Compound, Case, Functional, Remark, Lower bound on log10(r_uptake on Cu(111) / r_uptake on HfO₂) at 250 °C, "Orders of magnitude by which uptake on Cu(111) is faster than on HfO₂ at 250 °C, upper limit"
bare Cu(111) as against amorphous HfO₂ with 6.7 × 10¹⁴ OH/cm², "initial uptake of tetrakis(tert-butoxo)hafnium after the inhibitor acetylacetone (enol) (100 Pa; a layer with a one-molecule gap in each cell wherever it stays), p_precursor = 10 Pa", transition-state theory on rev-vdW-DF2//r2SCAN+rVV10 (no better than guessing on published processes), "this method missed its lab check on sticking probabilities; first steps on ideal surfaces, not a film's selectivity; one patch of a glass that a learned potential made; the limits are for a further step that takes 1 s or no time; this approach missed its lab check on selectivity; uptake on Cu(111) may be too high; uptake on HfO2 is rough", 16.0, 18.9